[r2SCAN] low-density a-InGaZnO4 (ρ = 4.75 g/cm³), O atom (bonded to 2 In, 1 Ga and 1 Zn; 3.04 Å from the defect) at interstitial H (charge +1; as a hydroxyl; nearest metals Zn at 2.3 Å, Zn at 2.4 Å, In at 2.6 Å, Zn at 2.7 Å and Ga at 2.9 Å) (remark: such values missed their lab check; a learned potential made the glass): C_Q (e²qQ/h) of ¹⁷O = 3.92 MHz, EFG tensor asymmetry = 0.16